nitrogen substituting for oxygen near the interface of amorphous HfO₂ on amorphous InGaZn₄O₇, layer: amorphous HfO₂, distance from interface 2: 5.5 Å, bonded atoms: 4 Hf
functional: HISS
remark: one site in one model; includes a wider rearrangement of the stack; not converged with the cell's size; the same calculation in HSE06 missed its lab check
disproportionation energy U_eff for 2 D^q → D^(q+1) + D^(q−1), q = +4: 0.38 eV
disproportionation energy U_eff for 2 D^q → D^(q+1) + D^(q−1), q = +3: -0.20 eV
disproportionation energy U_eff for 2 D^q → D^(q+1) + D^(q−1), q = +2: 0.13 eV
disproportionation energy U_eff for 2 D^q → D^(q+1) + D^(q−1), q = +1: 0.19 eV
disproportionation energy U_eff for 2 D^q → D^(q+1) + D^(q−1), q = 0: -1.07 eV

Si vacancy near the SiO₂/4H-SiC interface on the polar faces (model 3), 3-C, 1-O bonded site 0.6 Å into 4H-SiC from interface 1, Si face (0001) against SiO₂
functional: HISS
remark: one site in one model; the defect moves or rebonds away from this site; includes a wider rearrangement of the stack; its rebonding leaves an atom further out short of a bond; a broken-symmetry spin state; the same calculation in HSE06 missed its lab check
disproportionation energy U_eff for 2 D^q → D^(q+1) + D^(q−1), q = +1: 0.96 eV
disproportionation energy U_eff for 2 D^q → D^(q+1) + D^(q−1), q = 0: 0.54 eV

interstitial O near the interface of SiO2 on GaN(1-100), 0.5 Å into the amorphous SiO2 from interface 1, bonded to 2 Si at charge 0, bonded to 2 Si at charge -2
functional: HISS
remark: one site in one model; the defect moves or rebonds away from this site; not converged with the cell's size; the same calculation in HSE06 missed its lab check
disproportionation energy U_eff for 2 D^q → D^(q+1) + D^(q−1), q = -1: -1.04 eV